- InZn2Sb2 (space group I4/mmm): HSEsol+SOC density of states within about 0.2 eV of the Fermi energy 0.286 states/eV per atom
- Co2ScO6 (space group P-31m), on the lattice of Co2BiO6: LDA density of states within about 0.2 eV of the Fermi energy 0.661 states/eV per atom, spin polarisation of the electronic states near the Fermi level -83.86 %, maximum local spin moment 0.888 Bohr magnetons
- LuYP (space group P4/nmm): r2SCAN density of states within about 0.2 eV of the Fermi energy 0.605 states/eV per atom
- CdGeSe (space group P3m1): HSE06 density of states within about 0.2 eV of the Fermi energy 0.263 states/eV per atom, ⟨v_F⟩ 7.990 10⁵ m/s